Relaxed structures from a DFT study of Fe on Si's site at the Si core of the basal 30° Shockley partial in SiC (P63mc)

They can include metastable forms and reference structures, such as a clean host or a free molecule. Learned potentials proposed many of the starting structures, and made any amorphous part.

The defect in the perfect supercell (C448FeSi447, charge -2, net moment 4 μB), relaxed in r2SCAN:
896
Lattice="18.6574 -20.1532 -1.5388 18.6574 20.1532 1.5388 0 0 12.3107" pbc="T T T"
Si 17.775 -17.629 -0.015
C 17.756 -15.715 0.017
Si 15.992 -15.113 0.004
Si 21.321 -15.117 -0.004
C 15.987 -13.218 0
C 21.325 -13.221 0.003
Si 14.215 -12.595 -0.001
Si 19.544 -12.6 -0.002
Si 24.874 -12.599 0
C 14.213 -10.698 0
C 19.546 -10.699 0
C 24.877 -10.701 0
Si 10.661 -10.078 0
Si 15.992 -10.079 0
Si 21.322 -10.08 0
Si 26.653 -10.079 0
C 10.662 -8.189 0
C 15.992 -8.188 0
C 21.323 -8.188 0
C 26.653 -8.189 0
Si 7.107 -7.558 0
Si 12.438 -7.558 0
Si 17.769 -7.559 0
Si 23.1 -7.559 0
Si 28.431 -7.557 0
C 7.111 -5.666 0
C 12.44 -5.663 0
C 17.769 -5.663 0
C 23.1 -5.663 0
C 28.43 -5.664 0
Si 5.33 -5.038 0
Si 10.662 -5.04 0
Si 15.992 -5.04 0
Si 21.323 -5.041 0
Si 26.655 -5.039 0
Si 31.989 -5.034 0
C 5.337 -3.154 0
C 10.665 -3.151 0
C 15.993 -3.151 0
C 21.323 -3.151 0
C 26.652 -3.151 0
C 31.984 -3.149 0
Si 3.549 -2.52 0
Si 8.885 -2.52 0
Si 14.216 -2.52 0
Si 19.546 -2.521 0
Si 24.877 -2.52 0
Si 30.212 -2.517 0
C 35.389 -0.668 0
C 3.563 -0.63 0
C 8.89 -0.626 0
C 14.217 -0.625 0
C 19.546 -0.626 0
C 24.874 -0.625 0
C 30.199 -0.624 0
Si 5.324 -0.006 0
Si 10.662 -0.002 0
Si 15.992 -0.002 0
Si 21.323 -0.002 0
Si 26.653 -0.002 0
Si 31.988 -0.005 0
C 18.656 -18.265 1.537
Si 20.428 -17.643 1.53
C 15.098 -15.737 1.541
C 20.432 -15.737 1.537
Si 18.652 -15.114 1.539
C 13.324 -13.226 1.539
C 18.659 -13.219 1.542
C 23.989 -13.227 1.539
Si 16.881 -12.598 1.538
Si 22.209 -12.597 1.539
C 11.549 -10.701 1.539
C 16.88 -10.698 1.539
C 22.212 -10.699 1.54
Si 13.327 -10.078 1.539
Si 18.658 -10.08 1.539
Si 23.988 -10.079 1.539
C 7.997 -8.191 1.539
C 13.327 -8.188 1.539
C 18.657 -8.188 1.539
C 23.988 -8.189 1.539
C 29.319 -8.19 1.539
Si 9.773 -7.558 1.539
Si 15.104 -7.559 1.539
Si 20.434 -7.559 1.539
Si 25.765 -7.558 1.539
C 9.775 -5.664 1.539
C 15.104 -5.663 1.539
C 20.434 -5.663 1.539
C 25.765 -5.664 1.539
C 31.095 -5.664 1.538
Si 7.996 -5.039 1.539
Si 13.327 -5.04 1.539
Si 18.658 -5.04 1.539
Si 23.989 -5.04 1.538
Si 29.321 -5.038 1.539
C 8.001 -3.152 1.539
C 13.329 -3.151 1.539
C 18.658 -3.151 1.539
C 23.987 -3.151 1.538
C 29.317 -3.151 1.539
Si 6.218 -2.519 1.538
Si 11.55 -2.52 1.539
Si 16.881 -2.52 1.539
Si 22.212 -2.52 1.538
Si 27.544 -2.519 1.539
Si 32.879 -2.511 1.541
C 6.228 -0.626 1.539
C 11.554 -0.625 1.539
C 16.881 -0.625 1.539
C 22.21 -0.626 1.539
C 27.537 -0.625 1.539
Si 2.654 -0.015 1.546
Si 7.996 -0.003 1.538
Si 13.327 -0.002 1.539
Si 18.658 -0.002 1.538
Si 23.988 -0.002 1.538
Si 29.319 -0.003 1.539
Si 34.648 -0.012 1.523
C 2.666 1.887 1.538
C 7.999 1.887 1.539
C 13.329 1.887 1.539
C 18.658 1.887 1.539
C 23.987 1.887 1.539
C 29.316 1.888 1.539
C 34.644 1.891 1.541
Si 4.431 2.512 1.538
Si 9.771 2.517 1.539
Si 15.104 2.518 1.539
Si 20.434 2.518 1.539
Si 25.766 2.518 1.539
Si 31.1 2.515 1.538
C 4.446 4.414 1.54
C 9.775 4.413 1.539
C 15.104 4.412 1.539
C 20.434 4.412 1.539
C 25.764 4.413 1.539
C 31.093 4.414 1.539
Si 7.994 5.035 1.538
Si 13.326 5.037 1.539
Si 18.657 5.037 1.539
Si 23.989 5.037 1.539
Si 29.321 5.035 1.539
C 7.997 6.926 1.539
C 13.327 6.924 1.539
C 18.657 6.924 1.539
C 23.988 6.924 1.539
C 29.317 6.926 1.539
Si 11.549 7.556 1.539
Si 16.88 7.557 1.539
Si 22.211 7.557 1.539
Si 27.542 7.556 1.539
C 16.88 9.449 1.539
C 22.211 9.449 1.539
C 11.55 9.45 1.539
C 27.541 9.451 1.539
Si 13.327 10.076 1.539
Si 18.657 10.077 1.539
Si 23.988 10.075 1.539
C 13.326 11.962 1.539
C 18.657 11.959 1.539
C 23.99 11.96 1.539
Si 15.105 12.598 1.539
Si 20.433 12.599 1.539
C 15.103 14.486 1.539
C 20.435 14.484 1.539
Si 18.657 15.131 1.539
C 18.658 17.006 1.539
Si 16.873 17.661 1.539
C 32.843 -0.621 1.557
C 0.968 -0.683 1.65
Si 17.773 -17.642 3.07
C 17.767 -15.738 3.079
Si 15.992 -15.121 3.077
Si 21.318 -15.122 3.075
C 15.991 -13.226 3.078
C 21.323 -13.226 3.078
Si 14.216 -12.599 3.077
Si 19.546 -12.597 3.078
Si 24.875 -12.599 3.077
C 14.215 -10.7 3.077
C 19.547 -10.698 3.078
C 24.877 -10.702 3.078
Si 10.661 -10.079 3.078
Si 15.993 -10.079 3.078
Si 21.323 -10.079 3.078
Si 26.653 -10.079 3.078
C 10.662 -8.189 3.078
C 15.992 -8.188 3.078
C 21.323 -8.188 3.078
C 26.653 -8.19 3.077
Si 7.107 -7.557 3.078
Si 12.438 -7.559 3.078
Si 17.769 -7.559 3.077
Si 23.1 -7.559 3.077
Si 28.431 -7.558 3.077
C 7.11 -5.665 3.078
C 12.44 -5.663 3.078
C 17.769 -5.663 3.077
C 23.099 -5.663 3.077
C 28.429 -5.664 3.077
Si 5.33 -5.037 3.076
Si 10.662 -5.04 3.078
Si 15.992 -5.04 3.077
Si 21.323 -5.04 3.077
Si 26.655 -5.04 3.077
Si 31.986 -5.037 3.078
C 5.336 -3.153 3.078
C 10.665 -3.151 3.078
C 15.993 -3.151 3.078
C 21.322 -3.151 3.077
C 26.651 -3.151 3.077
C 31.98 -3.152 3.079
Si 3.553 -2.513 3.072
Si 8.885 -2.52 3.078
Si 14.216 -2.52 3.078
Si 19.546 -2.52 3.077
Si 24.877 -2.52 3.077
Si 30.208 -2.518 3.079
C 3.587 -0.623 3.088
C 8.891 -0.625 3.078
C 14.218 -0.625 3.077
C 19.545 -0.625 3.077
C 24.873 -0.625 3.078
C 30.192 -0.625 3.084
C 35.536 -0.628 3.077
Si 0.017 -0.015 3.054
Si 5.339 -0.003 3.083
Si 10.662 -0.002 3.078
Si 15.993 -0.002 3.077
Si 21.322 -0.002 3.077
Si 26.652 -0.002 3.078
Si 31.975 -0.001 3.081
C 5.336 1.889 3.078
C 10.664 1.887 3.078
C 15.993 1.887 3.077
C 21.322 1.887 3.077
C 26.651 1.887 3.078
C 31.978 1.89 3.081
Si 7.105 2.517 3.077
Si 12.438 2.518 3.078
Si 17.769 2.518 3.077
Si 23.1 2.518 3.077
Si 28.431 2.517 3.078
Si 33.765 2.514 3.072
C 7.11 4.414 3.078
C 12.44 4.413 3.078
C 17.769 4.412 3.077
C 23.099 4.412 3.077
C 28.428 4.413 3.078
Si 5.328 5.033 3.076
Si 10.661 5.036 3.078
Si 15.992 5.037 3.078
Si 21.323 5.037 3.077
Si 26.654 5.036 3.078
Si 31.985 5.034 3.078
C 10.662 6.925 3.078
C 15.992 6.924 3.078
C 21.322 6.924 3.078
C 26.652 6.925 3.078
Si 8.883 7.556 3.077
Si 14.215 7.557 3.078
Si 19.546 7.557 3.078
Si 24.877 7.556 3.078
Si 30.208 7.556 3.078
C 14.215 9.45 3.078
C 19.546 9.448 3.078
C 24.876 9.45 3.078
C 8.885 9.451 3.078
Si 10.661 10.075 3.077
Si 15.992 10.077 3.077
Si 21.322 10.077 3.077
Si 26.653 10.075 3.078
C 15.992 11.961 3.078
C 21.324 11.96 3.078
Si 12.44 12.597 3.077
Si 17.77 12.599 3.077
Si 23.1 12.595 3.077
C 17.768 14.484 3.077
C 23.105 14.482 3.078
Si 15.994 15.118 3.079
Si 21.324 15.115 3.075
C 15.988 16.991 3.083
C 21.334 16.985 3.077
Si 19.553 17.65 3.087
C 18.654 -18.263 4.616
Si 20.431 -17.642 4.616
C 15.101 -15.739 4.616
C 20.434 -15.74 4.616
Si 18.655 -15.122 4.616
C 13.326 -13.226 4.616
C 18.658 -13.225 4.616
C 23.989 -13.228 4.616
Si 16.881 -12.599 4.616
Si 22.21 -12.6 4.616
C 11.549 -10.701 4.616
C 16.881 -10.7 4.616
C 22.212 -10.701 4.616
Si 13.327 -10.079 4.616
Si 18.658 -10.079 4.616
Si 23.988 -10.08 4.616
C 7.997 -8.19 4.617
C 13.327 -8.189 4.616
C 18.657 -8.187 4.616
C 23.988 -8.189 4.616
C 29.318 -8.19 4.616
Si 9.773 -7.558 4.616
Si 15.104 -7.559 4.616
Si 20.434 -7.559 4.616
Si 25.765 -7.559 4.616
C 9.775 -5.664 4.617
C 15.105 -5.663 4.616
C 20.434 -5.662 4.616
C 25.764 -5.664 4.616
C 31.093 -5.665 4.617
Si 7.996 -5.039 4.616
Si 13.327 -5.04 4.616
Si 18.658 -5.04 4.616
Si 23.989 -5.04 4.616
Si 29.32 -5.039 4.617
C 8.001 -3.152 4.617
C 13.329 -3.151 4.616
C 18.658 -3.151 4.616
C 23.987 -3.151 4.616
C 29.315 -3.152 4.617
Si 6.219 -2.518 4.616
Si 11.551 -2.52 4.616
Si 16.881 -2.52 4.616
Si 22.211 -2.52 4.616
Si 27.542 -2.52 4.617
Si 32.874 -2.518 4.616
C 0.884 -0.621 4.63
C 6.235 -0.625 4.621
C 11.555 -0.625 4.616
C 16.881 -0.625 4.616
C 22.209 -0.626 4.616
C 27.534 -0.625 4.618
C 32.867 -0.625 4.618
Si 2.663 -0.008 4.611
Si 8.001 -0.002 4.619
Si 13.328 -0.002 4.616
Si 18.658 -0.002 4.616
Si 23.987 -0.002 4.616
Si 29.314 -0.002 4.619
Si 34.656 -0.005 4.609
C 2.665 1.887 4.615
C 8.001 1.888 4.617
C 13.329 1.887 4.616
C 18.658 1.887 4.616
C 23.986 1.887 4.616
C 29.314 1.888 4.618
C 34.647 1.888 4.616
Si 4.437 2.513 4.614
Si 9.773 2.518 4.617
Si 15.104 2.518 4.616
Si 20.434 2.518 4.616
Si 25.765 2.518 4.616
Si 31.097 2.517 4.617
C 4.442 4.413 4.616
C 9.775 4.413 4.617
C 15.105 4.412 4.616
C 20.434 4.412 4.616
C 25.763 4.413 4.616
C 31.091 4.415 4.618
Si 7.995 5.035 4.616
Si 13.327 5.037 4.616
Si 18.658 5.037 4.616
Si 23.988 5.037 4.616
Si 29.319 5.036 4.617
C 7.997 6.926 4.617
C 13.327 6.924 4.616
C 18.657 6.924 4.616
C 23.987 6.924 4.616
C 29.317 6.926 4.617
Si 11.549 7.556 4.616
Si 16.88 7.557 4.616
Si 22.211 7.557 4.616
Si 27.542 7.556 4.617
C 16.88 9.449 4.616
C 22.211 9.449 4.617
C 11.55 9.45 4.616
C 27.541 9.451 4.617
Si 13.327 10.076 4.616
Si 18.658 10.077 4.616
Si 23.988 10.076 4.617
C 13.326 11.961 4.616
C 18.657 11.96 4.617
C 23.989 11.961 4.617
Si 15.104 12.596 4.617
Si 20.434 12.598 4.616
C 15.101 14.484 4.618
C 20.434 14.485 4.616
Si 18.654 15.116 4.617
C 18.652 16.986 4.621
Si 16.883 17.634 4.611
Si 17.773 -17.642 6.162
C 17.767 -15.738 6.153
Si 15.992 -15.121 6.156
Si 21.318 -15.122 6.158
C 15.991 -13.226 6.155
C 21.323 -13.226 6.154
Si 14.216 -12.599 6.156
Si 19.546 -12.597 6.155
Si 24.875 -12.599 6.155
C 14.215 -10.7 6.155
C 19.547 -10.698 6.154
C 24.877 -10.702 6.155
Si 10.661 -10.079 6.155
Si 15.993 -10.079 6.155
Si 21.323 -10.079 6.155
Si 26.653 -10.079 6.155
C 10.662 -8.189 6.155
C 15.992 -8.188 6.155
C 21.323 -8.188 6.155
C 26.653 -8.19 6.155
Si 7.107 -7.557 6.155
Si 12.438 -7.559 6.155
Si 17.769 -7.559 6.155
Si 23.1 -7.559 6.155
Si 28.431 -7.558 6.155
C 7.109 -5.664 6.155
C 12.44 -5.663 6.155
C 17.77 -5.662 6.155
C 23.099 -5.663 6.155
C 28.428 -5.665 6.155
Si 5.328 -5.036 6.155
Si 10.662 -5.04 6.155
Si 15.993 -5.04 6.155
Si 21.323 -5.04 6.155
Si 26.654 -5.04 6.155
Si 31.985 -5.038 6.155
C 5.333 -3.151 6.155
C 10.666 -3.152 6.155
C 15.993 -3.151 6.155
C 21.322 -3.151 6.155
C 26.65 -3.152 6.155
C 31.98 -3.152 6.155
Si 3.549 -2.515 6.155
Si 8.886 -2.52 6.155
Si 14.216 -2.52 6.155
Si 19.546 -2.52 6.155
Si 24.876 -2.52 6.155
Si 30.208 -2.519 6.155
C 3.559 -0.624 6.155
C 8.896 -0.625 6.155
C 14.218 -0.625 6.155
C 19.545 -0.626 6.155
C 24.871 -0.626 6.155
C 30.202 -0.625 6.155
C 35.533 -0.625 6.155
Si 0.003 -0.003 6.155
Si 5.331 -0.004 6.155
Si 10.665 -0.002 6.155
Si 15.993 -0.002 6.155
Si 21.322 -0.002 6.155
Si 26.649 -0.002 6.155
Si 31.987 -0.003 6.155
C 5.333 1.887 6.155
C 10.665 1.887 6.155
C 15.993 1.887 6.155
C 21.322 1.887 6.155
C 26.649 1.888 6.155
C 31.981 1.888 6.155
Si 7.105 2.516 6.155
Si 12.439 2.518 6.155
Si 17.769 2.518 6.155
Si 23.1 2.518 6.155
Si 28.43 2.518 6.155
Si 33.765 2.514 6.155
C 7.109 4.413 6.155
C 12.44 4.413 6.155
C 17.769 4.412 6.155
C 23.099 4.412 6.155
C 28.427 4.414 6.155
Si 5.327 5.033 6.155
Si 10.661 5.036 6.155
Si 15.992 5.037 6.155
Si 21.323 5.037 6.155
Si 26.653 5.037 6.155
Si 31.985 5.034 6.155
C 10.662 6.925 6.155
C 15.992 6.924 6.155
C 21.322 6.924 6.155
C 26.652 6.925 6.155
Si 8.884 7.556 6.155
Si 14.215 7.557 6.155
Si 19.546 7.557 6.155
Si 24.876 7.557 6.155
Si 30.208 7.555 6.155
C 14.215 9.449 6.155
C 19.546 9.449 6.155
C 8.885 9.451 6.155
C 24.876 9.45 6.155
Si 10.661 10.075 6.155
Si 15.992 10.076 6.155
Si 21.323 10.077 6.155
Si 26.653 10.075 6.155
C 15.991 11.959 6.156
C 21.323 11.962 6.155
Si 12.439 12.596 6.155
Si 17.769 12.596 6.156
Si 23.098 12.598 6.155
C 17.767 14.482 6.157
C 23.1 14.489 6.155
Si 15.992 15.117 6.155
Si 21.319 15.12 6.153
C 15.989 17 6.156
C 21.323 17.003 6.154
Si 19.539 17.642 6.151
C 18.656 -18.265 7.696
Si 20.428 -17.643 7.702
C 15.098 -15.737 7.691
C 20.432 -15.737 7.696
Si 18.652 -15.114 7.694
C 13.324 -13.226 7.694
C 18.659 -13.219 7.691
C 23.989 -13.227 7.693
Si 16.881 -12.598 7.695
Si 22.209 -12.598 7.693
C 11.549 -10.701 7.694
C 16.88 -10.698 7.694
C 22.212 -10.699 7.693
Si 13.327 -10.078 7.694
Si 18.658 -10.08 7.694
Si 23.988 -10.079 7.694
C 7.997 -8.19 7.694
C 13.327 -8.188 7.694
C 18.657 -8.188 7.694
C 23.988 -8.189 7.694
C 29.318 -8.19 7.694
Si 9.773 -7.558 7.694
Si 15.104 -7.559 7.694
Si 20.434 -7.559 7.694
Si 25.765 -7.559 7.694
C 9.775 -5.664 7.694
C 15.105 -5.663 7.694
C 20.435 -5.663 7.694
C 25.764 -5.664 7.694
C 31.093 -5.665 7.694
Si 7.996 -5.039 7.694
Si 13.327 -5.04 7.694
Si 18.658 -5.04 7.694
Si 23.989 -5.04 7.694
Si 29.32 -5.039 7.694
C 8.001 -3.152 7.693
C 13.329 -3.151 7.694
C 18.658 -3.151 7.694
C 23.987 -3.151 7.694
C 29.315 -3.152 7.693
Si 6.219 -2.518 7.694
Si 11.551 -2.52 7.694
Si 16.881 -2.52 7.694
Si 22.211 -2.52 7.694
Si 27.542 -2.52 7.693
Si 32.874 -2.518 7.695
C 0.884 -0.621 7.68
C 6.235 -0.625 7.689
C 11.555 -0.625 7.694
C 16.881 -0.625 7.694
C 22.209 -0.626 7.694
C 27.534 -0.625 7.692
C 32.867 -0.625 7.693
Si 2.663 -0.008 7.699
Si 8.001 -0.002 7.692
Si 13.328 -0.002 7.694
Si 18.658 -0.002 7.694
Si 23.987 -0.002 7.694
Si 29.314 -0.002 7.692
Si 34.656 -0.005 7.702
C 2.665 1.887 7.695
C 8.001 1.888 7.694
C 13.329 1.887 7.694
C 18.658 1.887 7.694
C 23.986 1.887 7.694
C 29.314 1.888 7.693
C 34.647 1.888 7.695
Si 4.437 2.513 7.696
Si 9.773 2.518 7.694
Si 15.104 2.518 7.694
Si 20.434 2.518 7.694
Si 25.765 2.518 7.694
Si 31.097 2.517 7.694
C 4.442 4.413 7.694
C 9.775 4.413 7.694
C 15.105 4.412 7.694
C 20.434 4.412 7.694
C 25.763 4.413 7.694
C 31.091 4.415 7.693
Si 7.995 5.035 7.694
Si 13.327 5.037 7.694
Si 18.658 5.037 7.694
Si 23.988 5.037 7.694
Si 29.319 5.036 7.694
C 7.997 6.925 7.694
C 13.327 6.924 7.694
C 18.657 6.924 7.694
C 23.987 6.924 7.694
C 29.317 6.926 7.694
Si 11.549 7.556 7.694
Si 16.881 7.557 7.694
Si 22.211 7.557 7.694
Si 27.542 7.556 7.694
C 16.881 9.448 7.694
C 22.211 9.45 7.694
C 11.55 9.45 7.694
C 27.541 9.451 7.694
Si 13.327 10.076 7.694
Si 18.658 10.076 7.694
Si 23.987 10.077 7.694
C 13.326 11.962 7.694
C 18.658 11.959 7.694
C 23.988 11.963 7.694
Si 15.104 12.596 7.694
Si 20.434 12.599 7.694
C 15.101 14.486 7.694
C 20.434 14.489 7.694
Si 18.655 15.118 7.694
C 18.656 17 7.694
Si 16.881 17.636 7.694
Si 17.775 -17.629 9.247
C 17.756 -15.715 9.215
Si 15.992 -15.113 9.229
Si 21.321 -15.117 9.236
C 15.987 -13.218 9.232
C 21.325 -13.221 9.23
Si 14.215 -12.595 9.233
Si 19.544 -12.6 9.234
Si 24.874 -12.599 9.233
C 14.213 -10.698 9.233
C 19.546 -10.699 9.233
C 24.877 -10.702 9.233
Si 10.661 -10.078 9.233
Si 15.992 -10.079 9.233
Si 21.322 -10.08 9.233
Si 26.653 -10.079 9.233
C 10.662 -8.189 9.233
C 15.992 -8.188 9.233
C 21.323 -8.188 9.233
C 26.653 -8.19 9.233
Si 7.107 -7.557 9.233
Si 12.438 -7.558 9.233
Si 17.769 -7.559 9.233
Si 23.1 -7.559 9.233
Si 28.431 -7.558 9.233
C 7.11 -5.665 9.232
C 12.44 -5.663 9.233
C 17.77 -5.663 9.233
C 23.099 -5.663 9.233
C 28.429 -5.664 9.233
Si 5.33 -5.037 9.234
Si 10.662 -5.04 9.233
Si 15.993 -5.04 9.233
Si 21.323 -5.041 9.233
Si 26.654 -5.039 9.233
Si 31.986 -5.037 9.233
C 5.336 -3.153 9.232
C 10.665 -3.151 9.233
C 15.993 -3.151 9.233
C 21.322 -3.151 9.233
C 26.651 -3.151 9.233
C 31.98 -3.152 9.232
Si 3.553 -2.513 9.238
Si 8.885 -2.52 9.233
Si 14.216 -2.52 9.233
Si 19.546 -2.521 9.233
Si 24.877 -2.52 9.233
Si 30.208 -2.518 9.232
C 3.587 -0.623 9.222
C 8.891 -0.625 9.233
C 14.218 -0.625 9.233
C 19.545 -0.626 9.233
C 24.873 -0.625 9.233
C 30.192 -0.625 9.226
C 35.536 -0.629 9.234
Si 5.339 -0.003 9.227
Si 10.662 -0.002 9.233
Si 15.993 -0.002 9.233
Si 21.322 -0.002 9.233
Si 26.652 -0.002 9.233
Si 31.975 -0.001 9.229
C 5.336 1.889 9.232
C 10.664 1.887 9.233
C 15.993 1.887 9.233
C 21.322 1.887 9.233
C 26.651 1.887 9.233
C 31.978 1.89 9.229
Si 7.105 2.517 9.233
Si 12.438 2.518 9.233
Si 17.769 2.518 9.233
Si 23.1 2.518 9.233
Si 28.431 2.517 9.233
Si 33.765 2.514 9.239
C 7.11 4.414 9.232
C 12.44 4.412 9.233
C 17.769 4.412 9.233
C 23.099 4.412 9.233
C 28.428 4.413 9.233
Si 5.328 5.033 9.234
Si 10.661 5.036 9.233
Si 15.992 5.037 9.233
Si 21.323 5.037 9.233
Si 26.654 5.036 9.233
Si 31.985 5.034 9.232
C 10.662 6.925 9.233
C 15.992 6.924 9.233
C 21.322 6.924 9.233
C 26.652 6.925 9.233
Si 8.883 7.555 9.233
Si 14.215 7.557 9.233
Si 19.546 7.557 9.233
Si 24.877 7.557 9.233
Si 30.208 7.556 9.233
C 14.215 9.449 9.233
C 19.546 9.449 9.233
C 24.876 9.45 9.232
C 8.884 9.451 9.233
Si 10.661 10.075 9.233
Si 15.992 10.076 9.233
Si 21.323 10.077 9.233
Si 26.653 10.075 9.233
C 15.991 11.959 9.232
C 21.323 11.962 9.232
Si 12.439 12.596 9.233
Si 17.769 12.596 9.232
Si 23.098 12.598 9.233
C 17.767 14.482 9.231
C 23.1 14.489 9.233
Si 15.992 15.117 9.233
Si 21.319 15.12 9.235
C 15.989 17 9.232
C 21.323 17.003 9.234
Si 19.539 17.642 9.238
Si 0.017 -0.015 9.256
C 0.967 -0.683 10.66
Fe 18.657 -20.137 10.772
C 18.646 -18.111 10.772
Si 20.408 -17.639 10.772
C 15.103 -15.735 10.772
C 20.45 -15.722 10.772
Si 18.654 -15.136 10.772
C 13.324 -13.225 10.772
C 18.657 -13.227 10.772
C 23.988 -13.227 10.772
Si 16.882 -12.599 10.772
Si 22.209 -12.598 10.772
C 11.548 -10.701 10.772
C 16.88 -10.699 10.772
C 22.212 -10.7 10.772
Si 13.326 -10.078 10.772
Si 18.657 -10.08 10.772
Si 23.987 -10.079 10.772
C 7.997 -8.191 10.771
C 13.326 -8.188 10.772
C 18.657 -8.188 10.772
C 23.988 -8.189 10.772
C 29.319 -8.19 10.772
Si 9.773 -7.558 10.772
Si 15.104 -7.559 10.772
Si 20.434 -7.559 10.772
Si 25.765 -7.559 10.772
C 9.775 -5.664 10.772
C 15.105 -5.663 10.772
C 20.434 -5.663 10.772
C 25.764 -5.663 10.772
C 31.095 -5.664 10.772
Si 7.996 -5.039 10.772
Si 13.327 -5.04 10.772
Si 18.658 -5.041 10.772
Si 23.989 -5.04 10.772
Si 29.321 -5.038 10.772
C 8.001 -3.152 10.771
C 13.329 -3.151 10.772
C 18.658 -3.151 10.772
C 23.987 -3.151 10.772
C 29.317 -3.151 10.772
Si 6.218 -2.519 10.772
Si 11.55 -2.52 10.772
Si 16.881 -2.521 10.772
Si 22.212 -2.52 10.772
Si 27.544 -2.519 10.772
Si 32.879 -2.511 10.77
C 6.228 -0.626 10.771
C 11.554 -0.625 10.772
C 16.881 -0.625 10.772
C 22.21 -0.626 10.772
C 27.537 -0.625 10.771
C 32.843 -0.621 10.753
Si 2.654 -0.015 10.764
Si 7.996 -0.003 10.772
Si 13.327 -0.002 10.772
Si 18.658 -0.002 10.772
Si 23.988 -0.002 10.772
Si 29.319 -0.003 10.771
Si 34.648 -0.012 10.788
C 2.666 1.887 10.772
C 7.999 1.887 10.772
C 13.329 1.887 10.772
C 18.658 1.887 10.772
C 23.987 1.887 10.772
C 29.316 1.888 10.771
C 34.644 1.891 10.769
Si 4.431 2.512 10.772
Si 9.771 2.517 10.772
Si 15.104 2.518 10.772
Si 20.434 2.518 10.772
Si 25.766 2.518 10.772
Si 31.1 2.515 10.772
C 4.446 4.414 10.77
C 9.775 4.413 10.772
C 15.104 4.412 10.772
C 20.434 4.412 10.772
C 25.764 4.413 10.772
C 31.093 4.414 10.772
Si 7.994 5.035 10.772
Si 13.326 5.037 10.772
Si 18.658 5.037 10.772
Si 23.989 5.037 10.772
Si 29.321 5.035 10.772
C 7.997 6.925 10.772
C 13.327 6.924 10.772
C 18.657 6.924 10.772
C 23.987 6.924 10.771
C 29.317 6.926 10.772
Si 11.549 7.556 10.772
Si 16.88 7.557 10.772
Si 22.211 7.557 10.771
Si 27.543 7.556 10.772
C 16.88 9.449 10.772
C 22.211 9.449 10.771
C 11.55 9.45 10.772
C 27.541 9.451 10.771
Si 13.327 10.076 10.772
Si 18.658 10.077 10.772
Si 23.988 10.076 10.771
C 13.326 11.961 10.772
C 18.657 11.96 10.772
C 23.989 11.961 10.771
Si 15.104 12.596 10.771
Si 20.434 12.598 10.772
C 15.101 14.484 10.77
C 20.434 14.485 10.772
Si 18.654 15.116 10.771
C 18.652 16.986 10.767
Si 16.883 17.634 10.777
C 5.333 1.887 12.31
C 10.664 1.887 12.311
C 15.993 1.887 12.31
C 21.322 1.887 12.31
C 26.651 1.887 12.31
C 31.981 1.888 12.311
Si 7.102 2.515 12.31
Si 12.438 2.518 12.311
Si 17.769 2.518 12.31
Si 23.1 2.518 12.31
Si 28.432 2.517 12.311
Si 33.77 2.513 12.311
C 7.109 4.413 12.31
C 12.44 4.412 12.311
C 17.769 4.412 12.31
C 23.099 4.412 12.31
C 28.429 4.413 12.311
Si 5.327 5.032 12.31
Si 10.661 5.036 12.311
Si 15.992 5.037 12.311
Si 21.323 5.037 12.31
Si 26.655 5.036 12.311
Si 31.989 5.034 12.311
C 10.662 6.925 12.311
C 15.992 6.924 12.311
C 21.322 6.924 12.31
C 26.653 6.925 12.31
Si 8.883 7.556 12.31
Si 14.215 7.557 12.311
Si 19.546 7.557 12.31
Si 24.877 7.556 12.31
Si 30.208 7.555 12.311
C 14.215 9.45 12.31
C 19.546 9.448 12.31
C 24.877 9.45 12.31
C 8.885 9.451 12.31
Si 10.661 10.075 12.311
Si 15.992 10.077 12.311
Si 21.322 10.077 12.31
Si 26.653 10.075 12.31
C 15.992 11.961 12.31
C 21.324 11.96 12.31
Si 12.44 12.597 12.311
Si 17.77 12.599 12.311
Si 23.1 12.595 12.311
C 17.768 14.484 12.311
C 23.105 14.482 12.31
Si 15.994 15.118 12.309
Si 21.325 15.115 12.312
C 15.988 16.991 12.305
C 21.334 16.985 12.311
Si 19.553 17.65 12.301
